[r²SCAN+rVV10] a 5-atom Rh cluster on hydroxylated monoclinic HfO2(-111), with 2.3 terminal OH and 2.3 bridging OH per nm², lowest heaped or upright form: shortest Rh-Rh bond length in the cluster = 2.37 angstrom, shortest distance to a surface O atom = 2.12 angstrom, overall charge state of the cluster from Bader charge analysis = 0.12 e, net spin magnetisation of the cluster by Hirshfeld partitioning = 1.0 Bohr magnetons, energy to detach the cluster from the support with its shape held frozen (positive if bound) = 5.26 eV